gas-phase channel e⁻ + ScCl3·C5H5N → ScCl3 + C5H5N•⁺ + 2 e⁻, py: pyridine by ωB97M-V//ωB97X-D3(BJ) (remark: not checked against measurements) => reaction threshold energy from thermochemistry at 0 K 10.84 eV
the gas-phase dissociative ionization e⁻ + PMe2(NiPr2) → PMe2 + NiPr2⁺ (rearranged) + 2 e⁻ by B2GP-PLYP-D3(BJ)//ωB97X-D3(BJ) (remark: not checked against measurements) => reaction threshold energy from thermochemistry at 0 K 7.47 eV
gas-phase dissociative ionization e⁻ + Sc(NEtMe)2(OH) → Sc(NEtMe)2 + OH⁺ + 2 e⁻ by r2SCAN-D4//ωB97X-D3(BJ) (remark: not checked against measurements) => reaction threshold energy from thermochemistry at 0 K 18.39 eV
gas-phase dissociative ionization e⁻ + GaH2(SMe) → GaH2 + SMe⁺ (rearranged) + 2 e⁻ by B2GP-PLYP-D3(BJ)//ωB97X-D3(BJ) (remark: not checked against measurements) => reaction threshold energy from thermochemistry at 0 K 11.47 eV